Crystal  Space group  Theory  Result
MnPS3  P-31m  r2SCAN+rVV10  Mn phonon band center 132 cm-1; P phonon band center 413 cm-1; S phonon band center 250 cm-1
RbLiS  P4/nmm  DFT-r2SCAN  Rb phonon band center 80 cm-1; Li phonon band center 312 cm-1; S phonon band center 178 cm-1
MoNaCs$_{2}$Br$_{6}$  Fm$\bar{3}$m, No. 225  r2SCAN+U+rVV10  Cs phonon band center 48 cm-1; Na phonon band center 160 cm-1; Mo phonon band center 176 cm-1; Br phonon band center 94 cm-1
RuPSe  P2$_{1}$/c, No. 14  DFT-r2SCAN  Ru phonon band center 220 cm-1; P phonon band center 325 cm-1; Se phonon band center 215 cm-1
Ga$_{2}$GeO$_{5}$  Pnnm, No. 58  DFT-r2SCAN  Ga phonon band center 236 cm-1; Ge phonon band center 308 cm-1; O phonon band center 493 cm-1
stannite SnHgCu$_{2}$Se$_{4}$  I$\bar{4}$2m, No. 121  DFT-r2SCAN  Cu phonon band center 114 cm-1; Hg phonon band center 58 cm-1; Sn phonon band center 135 cm-1; Se phonon band center 149 cm-1
ReIn$_{6}$O$_{12}$  R$\bar{3}$, No. 148  DFT-r2SCAN  In phonon band center 163 cm-1; Re phonon band center 190 cm-1; O phonon band center 423 cm-1
Mn$_{3}$Cr$_{4}$CmO$_{12}$  Im$\bar{3}$, No. 204  r2SCAN+U  Mn phonon band center 261 cm-1; Cr phonon band center 329 cm-1; Cm-projected mean phonon frequency 86 cm-1; O phonon band center 461 cm-1
In$_{4}$GeSb$_{2}$Te  I$\bar{4}$2m, No. 121  r2SCAN+rVV10  mean phonon frequency 120 cm-1; Debye temperature θ$_{D}$ from the average phonon frequency 230 K; largest gap in the vibrational density of states (VDOS) 30 cm-1; energy of zero-point lattice vibrations 22.3 meV atom⁻¹; constant-volume specific heat capacity at 298 K 0.213 J/(g K)
CrNaF$_{4}$  P2$_{1}$/c, No. 14  r2SCAN+U  Na phonon band center 191 cm-1; Cr phonon band center 341 cm-1; F phonon band center 311 cm-1
rock-salt GaTe  Fm-3m  DFT-r2SCAN  Ga phonon band center 95 cm-1; Te phonon band center 88 cm-1
sodium silicide (NaSi)  C2/c, No. 15  DFT-r2SCAN  Na phonon band center 135 cm-1; Si phonon band center 242 cm-1
Dy2SnS5  Pbam  DFT-r2SCAN  Dy phonon band center 102 cm-1; Sn phonon band center 139 cm-1; S phonon band center 243 cm-1
ordered In$_{0.5}$Ga$_{0.5}$Sb  I$\bar{4}$2d, No. 122  r2SCAN+rVV10  In phonon band center 116 cm-1; Ga phonon band center 160 cm-1; Sb phonon band center 126 cm-1
copper indium sulfide (CuInS$_{2}$)  Pna2$_{1}$, No. 33  DFT-r2SCAN  Cu phonon band center 110 cm-1; In phonon band center 123 cm-1; S phonon band center 262 cm-1
PdZn$_{2}$O$_{4}$  Imma, No. 74  DFT-r2SCAN  mean phonon frequency 354 cm-1; Debye temperature θ$_{D}$ from the average phonon frequency 679 K; largest gap in the vibrational density of states (VDOS) 0 cm-1; energy of zero-point lattice vibrations 65.9 meV atom⁻¹; constant-volume specific heat capacity at 298 K 0.445 J/(g K)